First-principles data

With HSE06, we obtain for Y2NiZnSi2 [Pmm2] (at a pressure of 7.5 GPa) a calculated electronic band gap of 0.00 eV.

With PBEsol, we obtain for LaPt2ZnSi2 [P-3m1] a calculated electronic band gap of 0.00 eV.

Calculations on W2Si [P-3m1] (constrained to the W2Al lattice) with HISS+SOC yield a calculated electronic band gap of 0.00 eV.

Calculations on HfIn3N4 [Pm-3m] with TPSS yield a calculated electronic band gap of 0.00 eV.